Compound  Symmetry  Case  Method  Remark  Result
IrAl  Pm-3m  freestanding [111]-oriented nanowire, 0.44 nm in diameter,, 6 atoms/cell, cell formula Al3Ir3  r²SCAN  -  broken-bond fraction of the ideal bulk-truncated structure (bulk bonds ≤ 3.11 Å) 57 %; fraction of undercoordinated atoms in the ideal bulk-cut structure 100 %
Ru(0001) surface covered by disordered RuO2 with 3.8 OH/nm² (Ru native-oxide model)  -  reaction MoF6 → MoF5* + F*, slab cell with a surface area of 1.57 nm²  r2SCAN+rVV10  a structure isn't fully relaxed; one patch of a glass that a learned potential made; the saddle may be that of another motion  qB(reacting Ru, TS) from Bader charge analysis 1.43 e; qB(reacting Mo, TS) from Bader charge analysis 3.12 e; qB(reacting F, TS) from Bader charge analysis -0.62 e